| crystal | space group | system | method | remark | result | experimental value |
|---|---|---|---|---|---|---|
| zircon-type HoPO4 | - | - | DFT (r2SCAN) | 4f moments left out | net magnetic moment μ 0.0 μB per atom | - |
| As in +3% strained Si(001) in the presence of Sb (Δμ = −0.03 eV) | - | - | DFT (r2SCAN) | - | surface energy σ 0.305 J/m^2; distance in chemical potential to a phase boundary 1.1 eV; seg. energy -0.470 eV | - |
| SrThRu4 | P-3m1 | (0001) surface | DFT-PBE | - | WF 2.2 eV | - |
| SrGaC3 | P6/mmm | - | a learned potential, on slabs that it relaxed and DFT didn't | - | average surface energy of the equilibrium crystal shape from slabs relaxed with a machine-learned potential rather than DFT 1.14 J/m^2; area fraction of the dominant facet family in the Wulff shape (MLIP-relaxed slabs, no DFT relaxation) 47 %; flatness of the equilibrium crystal shape from slabs relaxed with a machine-learning potential rather than DFT 2.95; elongation of the Wulff polyhedron based on surface slabs relaxed by a machine-learned force field instead of DFT 1; sphericity Ψ of the Wulff construction from slabs optimized with a machine-learned interatomic potential and not with DFT 0.79 | - |
| CeTh2O6 | Immm | - | r2SCAN+rVV10 | - | volume per atom 14 Å³ per atom | - |
| PbCs2B6O12 | R-3 | - | hybrid DFT (HSE06) | - | computed direct band gap 4.80 eV | - |
| InAs deformed to +2% strain | - | - | DFT-PBEsol | - | mixing enthalpy ΔH_mix relative to the binaries 0.0 meV atom⁻¹ | - |
| PaTe | Pm-3m | (110) surface | r2SCAN+rVV10 | - | specific surface energy 0.9 J/m^2 | - |
| Al2BeO4 | P-3m1 | (10-11) surface | DFT (r2SCAN) | may be polar | specific surface energy 2.0 J/m^2 | - |
| solid solution of 20 mol% MoS2 in WS2, Nb-doped at a level of 10^16.8 cm⁻³, grown under hydrogen (10^−4 bar, 800 °C, anion share 0.6) and thermally annealed at 675 °C | - | - | VASP (PBEsol with hybrid band edges) | hydrogen from H2 or its compound with the anion, whichever gives it the lower chemical potential; in holes, at the solubility limit | base-10 logarithm of the doping limit per cm³ 19.51 | - |
| NaLaGe | Pnma | - | DFT (r2SCAN) | - | net magnetic moment μ 0.0 μB per atom | - |
| silicon-doped BP with a dopant concentration of 10^19.6 cm⁻³, annealed at 700 °C after growth at 1100 °C, an anion share of 0.5 and a hydrogen partial pressure of 10^−1 bar | - | - | Our DFT code (r2SCAN) | - | log₁₀ of the hole density in cm⁻³ 19.42; acceptor ionisation energy 0.0762 eV; log10 concentration at the solubility limit (at./cm³) 18.71; solute supersaturation Δμ 0.382 eV | - |
| SnKBr3 | R-3 | - | r2SCAN+rVV10 | - | D_calc 3.48 g cm⁻³; energy above the lowest-energy combination of other phases 43 meV atom⁻¹; atomisation energy per atom 3.03 eV/atom | - |
| RhPtGe | Pnma | - | DFT (r2SCAN) | - | net magnetic moment μ 0.0 μB per atom | - |
| Si(O)–S–Si dimer terminated by F on the left and OH on the right | - | - | VASP (PBE, initial state) | - | ΔEB(Si 2p) of the right atom 0.69 eV | - |
| SiH3(CN) model | - | - | Our DFT code (PBE-D3) | - | lattice energy of the crystal (UL) 64.7 kJ/mol; molar volume (VM) 45.5 cm³/mol; D_calc 1.26 g cm⁻³ | - |
| IrKB | P63/mmc | - | DFT (r2SCAN) | - | ΔHf -0.1 eV/atom | - |
| HfZr2 | C2/m | (51-1) surface | DFT (r2SCAN) | - | WF 3.8 eV | - |
| ZrGeO4 | I41/a | - | DFT (r2SCAN) | - | D_calc 6.02 g cm⁻³; energy above the lowest-energy combination of other phases -15 meV atom⁻¹; atomisation energy per atom 6.29 eV/atom | - |
| Cs7Li2Si2O8 | P-1 | - | DFT-PBE | - | D_calc 2.80 g cm⁻³; energy above the lowest-energy combination of other phases -5 meV atom⁻¹; atomisation energy per atom 4.17 eV/atom; Fermi-level density of states 0.11 per eV per atom | - |
| InPd2Eu2 | C2/c | - | DFT (r2SCAN) | - | net magnetic moment μ 2.8 μB per atom | - |
| RhScSb | F-43m | (100) surface | RPBE | - | RPBE dissociative adsorption energy of CH4 (adjacent fragments) 0.72 eV | - |
| BaAsSe3 | P21/c | interstitial H (H_i) | the study of a defect (r2SCAN+rVV10, against HSE06's band edges) | - | defect formation enthalpy at mid-gap EF under the growth conditions most favourable to the defect 1.38 eV | - |
| crystal of ZnTe grown at anion share 0.8 and a temperature of 1000 °C, with lithium doping of 10^19.5 per cm³ | - | - | VASP (PBEsol with hybrid band edges) | - | log₁₀ of the hole density in cm⁻³ 18.56; acceptor ionisation energy 0.0447 eV; log10 concentration at the solubility limit (at./cm³) 21.08; solute supersaturation Δμ -0.284 eV | - |
| Pd4As3Te2 | R3m | - | DFT (r2SCAN) | - | ΔHf -0.3 eV/atom | - |
| LaAl4 | Imma | - | DFT (r2SCAN) | - | ΔHf -0.3 eV/atom | LaAl4 (β'): formation enthalpy -176 kJ/mol |
| ZrInTe2 | R3m | - | r2SCAN+rVV10 | - | volume per atom 29 Å³ per atom | - |
| InLuBaO4 | Pnma | - | hybrid DFT (HSE06) | - | computed bandgap energy 4.4 eV | - |
| gallium-doped GeO2 with a dopant concentration of 10^15 cm⁻³, annealed at 1000 °C after growth at 1100 °C, an anion share of 1 and a hydrogen partial pressure of 10^0 bar | - | - | Our DFT code (r2SCAN) | hydrogen from H2 or its compound with the anion, whichever gives it the lower chemical potential | EF (T = 300 K) 0.275 eV; acceptor ionisation energy 0.112 eV; log10 concentration at the solubility limit (at./cm³) 20.53; solute supersaturation Δμ -2.46 eV | - |
| Ho2RuPt | P4/mmm | - | DFT (r2SCAN) | - | D_calc 13.15 g cm⁻³; energy above the lowest-energy combination of other phases 33 meV atom⁻¹; Fermi-level density of states 0.32 per eV per atom | - |
| Al2Sc2ZnO7 | Pm | - | DFT (r2SCAN) | - | ΔHf -3.2 eV/atom | - |
| MgCu2GeO4 | C2/c | - | DFT (r2SCAN) | - | computed bandgap energy 1.5 eV | - |